First-principles data

[DFT (PBEsol)] GaNi2Co (P4/mmm): MCA energy density (+ easy axis, − easy plane) = 1.222 MJ/m³, orbital magnetic moment μ_L of the most magnetic species = 0.085 μ_B, polycrystalline Poisson's ratio ν (Hill average) = 0.336
[DFT (PBEsol)] GaCoMn (I4mm): MCA energy density (+ easy axis, − easy plane) = 0.642 MJ/m³, orbital magnetic moment μ_L of the most magnetic species = 0.016 μ_B, polycrystalline Poisson's ratio ν (Hill average) = 0.331
[DFT (LDA)] Al2CdMn (I4/mmm) (remark: not the ground state): MCA energy density (+ easy axis, − easy plane) = 0.103 MJ/m³, orbital magnetic moment μ_L of the most magnetic species = 0.043 μ_B, polycrystalline Poisson's ratio ν (Hill average) = 0.284
[DFT (PBEsol)] CoAu2Pd (P4/mmm): MCA energy density (+ easy axis, − easy plane) = -0.904 MJ/m³, orbital magnetic moment μ_L of the most magnetic species = 0.055 μ_B, polycrystalline Poisson's ratio ν (Hill average) = 0.375, polycrystalline longitudinal elastic wave velocity v_l = 4.066 km s⁻¹, transverse elastic wave velocity in the polycrystal = 1.817 km s⁻¹, elastic Debye temperature θ_D = 248.7 K
[DFT (LDA)] Ni4Fe (I4/m): MCA energy density (+ easy axis, − easy plane) = 0.158 MJ/m³, orbital magnetic moment μ_L of the most magnetic species = 0.046 μ_B, polycrystalline Poisson's ratio ν (Hill average) = 0.303, polycrystalline longitudinal elastic wave velocity v_l = 6.493 km s⁻¹, transverse elastic wave velocity in the polycrystal = 3.452 km s⁻¹, elastic Debye temperature θ_D = 530.1 K; vs lab value: Ni4Fe (Fm-3m): magnetic anisotropy constant = 0.00015 MJ/m³ (K1)
[DFT (PBEsol)] GaCo2Fe (P4/mmm): MCA energy density (+ easy axis, − easy plane) = -0.791 MJ/m³, orbital magnetic moment μ_L of the most magnetic species = 0.057 μ_B, polycrystalline Poisson's ratio ν (Hill average) = 0.318, polycrystalline longitudinal elastic wave velocity v_l = 6.004 km s⁻¹, transverse elastic wave velocity in the polycrystal = 3.102 km s⁻¹, elastic Debye temperature θ_D = 461.9 K
[rVV10] Fe7Pd (Pmmm): MCA energy density (+ easy axis, − easy plane) = 0.180 MJ/m³, orbital magnetic moment μ_L of the most magnetic species = 0.063 μ_B, polycrystalline Poisson's ratio ν (Hill average) = 0.323, polycrystalline longitudinal elastic wave velocity v_l = 5.484 km s⁻¹, transverse elastic wave velocity in the polycrystal = 2.806 km s⁻¹, elastic Debye temperature θ_D = 403.9 K
[DFT (PBEsol)] IrFeTi2 (P4/mmm): MCA energy density (+ easy axis, − easy plane) = 0.678 MJ/m³, orbital magnetic moment μ_L of the most magnetic species = 0.018 μ_B, polycrystalline Poisson's ratio ν (Hill average) = 0.327, polycrystalline longitudinal elastic wave velocity v_l = 5.614 km s⁻¹, transverse elastic wave velocity in the polycrystal = 2.845 km s⁻¹, elastic Debye temperature θ_D = 398.2 K
[DFT (PBEsol)] ZnFeHf2 (P4/mmm): MCA energy density (+ easy axis, − easy plane) = -0.200 MJ/m³, orbital magnetic moment μ_L of the most magnetic species = 0.024 μ_B, polycrystalline Poisson's ratio ν (Hill average) = 0.330, polycrystalline longitudinal elastic wave velocity v_l = 4.206 km s⁻¹, transverse elastic wave velocity in the polycrystal = 2.118 km s⁻¹, elastic Debye temperature θ_D = 279.7 K
[rVV10] CdFe2Ti (P4/mmm) (remark: doubtful): MCA energy density (+ easy axis, − easy plane) = 1.157 MJ/m³, orbital magnetic moment μ_L of the most magnetic species = 0.075 μ_B, polycrystalline Poisson's ratio ν (Hill average) = 0.305, polycrystalline longitudinal elastic wave velocity v_l = 5.295 km s⁻¹, transverse elastic wave velocity in the polycrystal = 2.804 km s⁻¹, elastic Debye temperature θ_D = 383.8 K
[DFT (PBEsol)] Pd3Fe (I4/mmm): MCA energy density (+ easy axis, − easy plane) = -0.927 MJ/m³, orbital magnetic moment μ_L of the most magnetic species = 0.077 μ_B, polycrystalline Poisson's ratio ν (Hill average) = 0.337, polycrystalline longitudinal elastic wave velocity v_l = 5.157 km s⁻¹, transverse elastic wave velocity in the polycrystal = 2.559 km s⁻¹, elastic Debye temperature θ_D = 355.1 K
[DFT (LDA)] CuCo5Ag2 (Cmmm): MCA energy density (+ easy axis, − easy plane) = 1.206 MJ/m³, orbital magnetic moment μ_L of the most magnetic species = 0.107 μ_B, polycrystalline Poisson's ratio ν (Hill average) = 0.345, polycrystalline longitudinal elastic wave velocity v_l = 5.457 km s⁻¹, transverse elastic wave velocity in the polycrystal = 2.656 km s⁻¹, elastic Debye temperature θ_D = 391.6 K
[DFT (PBEsol)] MnFe2In (P4/mmm): MCA energy density (+ easy axis, − easy plane) = -2.197 MJ/m³, orbital magnetic moment μ_L of the most magnetic species = 0.015 μ_B, polycrystalline Poisson's ratio ν (Hill average) = 0.322
[DFT (LDA)] Cu3MnTe4 (P-43m): MCA energy density (+ easy axis, − easy plane) = 0.000 MJ/m³, orbital magnetic moment μ_L of the most magnetic species = 0.121 μ_B, polycrystalline Poisson's ratio ν (Hill average) = 0.296, polycrystalline longitudinal elastic wave velocity v_l = 2.906 km s⁻¹, transverse elastic wave velocity in the polycrystal = 1.564 km s⁻¹, elastic Debye temperature θ_D = 183.4 K
[DFT (LDA)] Mn2GeSn (P4/mmm) (remark: not the ground state; doubtful: it relaxed to a cell whose proportions differ from the given one's by over 8%): MCA energy density (+ easy axis, − easy plane) = 0.150 MJ/m³, orbital magnetic moment μ_L of the most magnetic species = 0.026 μ_B, polycrystalline Poisson's ratio ν (Hill average) = 0.421, polycrystalline longitudinal elastic wave velocity v_l = 4.519 km s⁻¹, transverse elastic wave velocity in the polycrystal = 1.664 km s⁻¹, elastic Debye temperature θ_D = 237.1 K
[DFT (PBEsol)] CoNi2Li (P4/mmm): MCA energy density (+ easy axis, − easy plane) = -0.277 MJ/m³, orbital magnetic moment μ_L of the most magnetic species = 0.073 μ_B, polycrystalline Poisson's ratio ν (Hill average) = 0.257, polycrystalline longitudinal elastic wave velocity v_l = 5.314 km s⁻¹, transverse elastic wave velocity in the polycrystal = 3.040 km s⁻¹, elastic Debye temperature θ_D = 453.7 K